formula & space group & system & theory & remark & E_f [eV] \\
\hline
RuOsTe₄ & No. 10 & neutral Os self-interstitial (Osᵢ), 24-atom supercell, elemental reference states & SevenNet-0 (machine-learned potential) & - & 1.6 \\
La₅Ag₂In & No. 140 & neutral In monovacancy (V_In), 32-atom supercell, elemental reference states & DFT-PBEsol & - & 2.0 \\
L12 Fe₃Ni & - & neutral Fe-on-Ni antisite (Fe_Ni), 32-atom simulation cell, Ni-rich chemical potentials & PET-OMat-S (machine-learned potential) & - & 0.4 \\
Au4GeBi2 & P21/m & neutral Ge interstitial, 28-atom cell, from the pure elements & vdW-DF3-opt1 & doubtful: it includes the strain energy of another functional's geometry & 0.7 \\
CaLa₉Y₂ & No. 123 & neutral Y self-interstitial (Yᵢ), 24-atom supercell, elemental reference states & WC & doubtful: it includes the strain energy of another functional's geometry & 1.5 \\
La₂Sn₅ & No. 10 & neutral La monovacancy (V_La) (10-fold site), 28-atom simulation cell, La-rich chemical potentials & DFT-r2SCAN & - & 3.8 \\
Sn2GeS2Se4 & P3m1 & neutral H interstitial, 36-atom cell, from the pure elements & GAM & doubtful: it includes the strain energy of another functional's geometry & -0.1 \\
Rb₂ReCl₆ & No. 225 & neutral Re monovacancy (V_Re), 36-atom supercell, elemental reference states & PET-OMat-S (machine-learned potential) & not the ground state & 6.0 \\
MgY₃Sc₃Se₈ & No. 166 & neutral Sc self-interstitial (Scᵢ), 30-atom supercell, elemental reference states & DFT-r2SCAN & - & 0.0 \\
CsGaBiH & P3m1 & neutral Ga vacancy, 36-atom cell, from the pure elements & r²SCAN+D4 & doubtful & 1.4 \\
Ca₂RhIr₃Sn₄ & No. 115 & neutral Sn monovacancy (V_Sn) (site 1 of 3), 30-atom supercell, elemental reference states & MACE-MPA-0 (machine-learned potential) & - & 2.1 \\
CoAg₃C₆N₆ & No. 162 & neutral N-on-C antisite (N_C), 32-atom supercell, elemental reference states & DFT-r2SCAN & - & 0.6 \\